Simulation summary

Within EAM (force field), orthorhombic Cu3Mo13 (#38) (remark: without LO-TO splitting) is found to have a highest Γ-point phonon frequency of 292 cm⁻¹. Within DFT-PBEsol, cubic Ba4Pd (#221) (remark: without LO-TO splitting) is found to have a highest Γ-point phonon frequency of 98 cm⁻¹.